Calculated properties

r²SCAN run on monoclinic Ca2ScTaO6 (space group P21/c) finished: theoretical band gap = 4.34 eV